Calculated properties

When BiSbAs (Cm, no. 8) is calculated with r²SCAN+rVV10, the sunlight absorbed by an opaque piece is 33 %, the daylight through a 10 nm film is 9 %, the width of hyperbolic range is 0.00 eV and the mean interband ε2 from 800 to 2500 nm is 53.
When GaPbLiF₆ (P312, no. 149) is calculated with r²SCAN+SOC, the valence spin splitting is 1 meV and the conduction spin splitting is 350 meV.
When La₆GeAs₂Te₃ (C2/m, no. 12) is calculated with r²SCAN+rVV10, the states at the Fermi level per eV per atom of its element (Te 5s) is 0.002 and the states at the Fermi level per eV per atom of its element (Te 5p) is 0.066.
When cubic Laves phase Fe₂Gd is calculated with DFT (r2SCAN), the permittivity at 633 nm (ε1) is 0.77 and the permittivity at 633 nm (ε2) is 25.
When In₂Au₃Sb (Immm, no. 71) is calculated with DFT (r2SCAN), the energy of formation is -0.15 eV per atom.
We ran DFT (r2SCAN) on Mo₁₅In₂Se₁₉ (R-3c, no. 167) and found that its resistivity times mean free path along worst axis is 418 ×10⁻¹⁶ Ω m².
When Co₈FeZr₃ (R3m, no. 160) is calculated with r²SCAN+SOC, the orbital moments (spins along c, Fe) is 0.073 μB and the orbital moments (spins along a, Fe) is 0.076 μB.
When Ti₂Ra₃O₇ (I4/mmm, no. 139) is calculated with DFT (r2SCAN), the mean Bader charge (Ra) is 1.59 e, the mean Bader charge (Ti) is 2.30 e and the mean Bader charge (O) is -1.34 e.